Calculated properties

* amorphous In-Zn-O with In:Zn = 5:1, In atom (bonded to 5 O; to 6 O without the defect; 2.21 Å from the defect) at an O vacancy (charge 0; the missing O was bonded to 2 In and 2 Zn; nearest metals In at 1.6 Å, Zn at 1.9 Å, In at 2.2 Å, Zn at 2.7 Å and In at 3.8 Å): r2SCAN (remark: not checked against measurements; a learned potential made the glass; it may ionize in a larger cell; with the core hole its sign may differ) initial-state In 1s binding-energy shift (relative to its element's mean in the defect-free film) 0.16 eV, initial-state In 1s binding-energy shift (relative to the same atom without the defect) 0.44 eV
* amorphous In-Zn-O with In:Zn = 1:1, In atom (bonded to 5 O; 2.63 Å from the defect) at interstitial H (charge +1; as a hydroxyl; nearest metals Zn at 2.5 Å, In at 2.6 Å, In at 2.6 Å, In at 2.7 Å and In at 3.1 Å): r2SCAN (remark: not checked against measurements; a learned potential made the glass; includes a lasting rearrangement of the glass; without the cell's charged background, about 0.2 eV higher per unit of positive charge; with the core hole its sign may differ) initial-state In 1s binding-energy shift (relative to its element's mean in the defect-free film) 0.57 eV, initial-state In 1s binding-energy shift (relative to the same atom without the defect) 0.26 eV
* amorphous phase of In-Ga-Zn-O with 3:2:1 cation stoichiometry, In atom (bonded to 6 O; 3.64 Å from the defect) at an O vacancy (charge 0; the missing O was bonded to 1 In, 1 Ga and 1 Zn; nearest metals Zn at 2.1 Å, In at 2.3 Å, Ga at 2.5 Å, Ga at 2.6 Å and Zn at 3.2 Å): r2SCAN (remark: not checked against measurements; a learned potential made the glass; with the core hole its sign may differ) initial-state In 1s binding-energy shift (relative to its element's mean in the defect-free film) 0.20 eV, initial-state In 1s binding-energy shift (relative to the same atom without the defect) -0.03 eV
* In$_{2}$O$_{3}$ (amorphous), In atom (bonded to 5 O; to 6 O without the defect; 2.56 Å from the defect) at an O vacancy holding one H (charge +1; as H on metal; the missing O was bonded to 4 In; nearest metals In at 2.3 Å, In at 2.4 Å, In at 2.5 Å, In at 2.6 Å and In at 3.5 Å): r2SCAN (remark: not checked against measurements; a learned potential made the glass; without the cell's charged background, about 0.2 eV higher per unit of positive charge; with the core hole its sign may differ) initial-state In 1s binding-energy shift (relative to its element's mean in the defect-free film) 0.15 eV, initial-state In 1s binding-energy shift (relative to the same atom without the defect) 0.39 eV